PBE+D3(BJ) run on In₃Ga₂As₅ (Cm, #8), (010) surface plane, thickness t = 6.4 Å (remark: doubtful: it includes the strain energy of another functional's geometry) finished: specific surface energy = 0.71 J m⁻²